non-crystalline HfO2 with 6.7 surface OH groups per square nanometer, reaction OH* + SiMe3(NHSiMe3) → hmds* + H2O (SiMe3(NHSiMe3) = hexamethyldisilazane), supercell area of 1.19 nm²
functional: r²SCAN+rVV10
remark: one patch of a glass that a learned potential made
Bader charge on the reacting Hf atom in the transition state: 2.72 e
Bader charge on the reacting O atom in the transition state: -1.31 e
Bader charge on the reacting N atom in the transition state: -2.20 e
Bader charge on the reacting H atom in the transition state: 0.58 e

low-cristobalite SiO2(101) with 4.9 single silanol groups per square nanometre, reaction O-Hf(OEt)3* + H2O → O-Hf(OH)(OEt)2* + EtOH (co-reactant's ligand exchange; following O-H* + Hf(OEt)4 → O-Hf(OEt)3* + EtOH; the grafted Hf is bonded to one O and one OH of the surface), surface supercell of 1.63 nm²
functional: r²SCAN+rVV10
Bader charge on the reacting Hf atom in the transition state: 2.69 e